* In2TiMoO8 in P2, no. 3: a learned potential, on a structure that the potential relaxed and DFT didn't volume by a learned potential, on a structure that it relaxed and DFT didn't 11.45 Å³ per atom, formation energy by a learned potential, on a structure that it relaxed and DFT didn't -2.275 eV per atom, energy above rivals by a learned potential, on a structure that it relaxed and DFT didn't -6 meV per atom
* MnFe8Rh3 in Pmmm: DFT-r2SCAN bulk modulus 186 GPa
* SrPb2Zn3W2O12 in I41/acd, no. 142: r2SCAN+U density 7.84 g/cm³, energy above competing phases 27 meV/atom
* Pt3Ga3Si4 in Im-3m, no. 229: DFT-r2SCAN density 9.50 g/cm³, energy above competing phases 43 meV/atom, cohesive energy 4.89 eV/atom, states at Fermi level 0.10 per eV per atom
* Cs4GeSe4 in P-43n, no. 218: r2SCAN+rVV10 magnetic moment 0.0 μB per atom
* Sc2CoNi in Fm-3m, (110) surface: r2SCAN+rVV10 surface energy 1.9 J/m²
* pyrochlore lanthanum hafnate, (2 1 1) facet: DFT-r2SCAN surface energy 1.9 J/m²
* Tc3O8 in Cmmm, no. 65: DFT-r2SCAN (remark: the magnetic order is undecided) largest atomic moment 0.47 μB, magnetisation 0.00 T, size of the spin polarisation at Fermi level 0.00 %, lead of parallel spins over the best other order -1 meV per magnetic atom
* LiTaSe2 in R3m, no. 160: r2SCAN+rVV10 bulk modulus 77 GPa
* TiSe in P-6m2: r2SCAN+D4 formation energy -1.3 eV per atom; vs measured: TiSe (phase not stated): formation enthalpy = -222 kJ/mol, or -1.15 eV/atom (298.15 K, provisional value, uncertainty 42 kJ/mol, phase homogeneity range uncertain, calorimetry)
* Ba2AgCd2V3O12 in I41/acd, no. 142: DFT-r2SCAN volume 15 Å³ per atom
* Ti3Co2Zn in Fd-3m: a learned potential, quasi-harmonic to first order, on a structure that the potential relaxed and DFT didn't thermal expansion along c at 300 K by a learned potential 10.2 10⁻⁶/K
* Mg2ZrN2 in P-3m1, no. 164: r2SCAN+rVV10 volume 14 Å³ per atom
* Li3UF6 in P4/nmm, no. 129: the learned potential PET-OMATPES height above the crystal of the lowest other structure found, in a learned potential at its own relaxed structures 38 meV per atom
* SiS2F12 in R-3, no. 148: BSE on r2SCAN linear dichroism of the S K edge 2.21 Mb, depth of the S K edge's first peak under the conduction band by the Bethe-Salpeter equation 7.3 eV
* CaYCrTcO6 in P21, no. 4: r2SCAN+U magnetic moment 0.0 μB per atom
* Mg2CdAs2 in I41/acd, temperature: 300: Boltzmann equation in PET-MAD, on a structure that the potential relaxed and DFT didn't mean lattice thermal conductivity at 300 K by the Boltzmann equation in a learned potential 1.02 W/(m K), lattice thermal conductivity in its best direction at 300 K by the Boltzmann equation in a learned potential 1.08 W/(m K), lattice thermal conductivity in its worst direction at 300 K by the Boltzmann equation in a learned potential 0.90 W/(m K), ratio of the best direction's lattice thermal conductivity to the worst's at 300 K by the Boltzmann equation in a learned potential 1.20, mean lattice thermal conductivity with one isotope of each element at 300 K by the Boltzmann equation in a learned potential 1.02 W/(m K), mean width of the phonons, as a share of their frequency, at 300 K by the Boltzmann equation in a learned potential 3.08 %
* Ca2Hf2OF12 in Cm, no. 8: r2SCAN+rVV10 magnetic moment 0.0 μB per atom
* SrV3O9 in C2221, no. 20: DFT-r2SCAN formation energy -2.5 eV per atom
* AgAsO3 in R-3, no. 148: HSE06+D3 formation energy -0.9 eV per atom
* TaW2B in Cmcm, no. 63, (0 4 1) facet: DFT-r2SCAN work function 4.6 eV
* BeIn2Te4 in I-4, no. 82: DFT-r2SCAN formation energy -0.5 eV per atom
* Ba2SrIr2O9 in P63/mmc, no. 194, (10-11) facet: DFT-r2SCAN surface energy 0.6 J/m²
* Ag2ZnSiO4 in P21/c, temperature: 300: Boltzmann equation in PET-MAD, on a structure that the potential relaxed and DFT didn't mean lattice thermal conductivity at 300 K by the Boltzmann equation in a learned potential 0.81 W/(m K), lattice thermal conductivity in its best direction at 300 K by the Boltzmann equation in a learned potential 1.02 W/(m K), lattice thermal conductivity in its worst direction at 300 K by the Boltzmann equation in a learned potential 0.67 W/(m K), ratio of the best direction's lattice thermal conductivity to the worst's at 300 K by the Boltzmann equation in a learned potential 1.52, mean lattice thermal conductivity with one isotope of each element at 300 K by the Boltzmann equation in a learned potential 0.81 W/(m K), mean width of the phonons, as a share of their frequency, at 300 K by the Boltzmann equation in a learned potential 7.19 %